Compound	System	Theory	Remark	Areal density of contacts between aluminum in the film and platinum in the electrode [per nm²]	min. contact length (film Al to electrode Pt) [Å]	Mean contact distance between the film's aluminum and the electrode's platinum atoms [Å]
a shorted capacitor of wurtzite Al0.67Sc0.33N (0001) between Pt(111) electrodes	8 cation planes thick, ordered alloy with zigzag chains of the rarer cation, fcc Pt strained to fit the film, abrupt single-domain model, with Al in place of the metal of the electrode's first plane at its top interface, polarized toward the top interface, at the interface that the polarization points away from	r²SCAN+rVV10	not checked against measurements; an electrode reconstructed	21.7	3.01	3.04
short-circuited Pt(111)/wurtzite AlN(0001)/Pt(111) capacitor	8 cation planes thick, fcc Pt strained to fit the film, abrupt single-domain model, with 1 N added for each outermost cation at its top interface, polarized away from the top interface, at the interface that the polarization points toward	r²SCAN+rVV10	not checked against measurements; an electrode reconstructed	28.0	2.48	2.75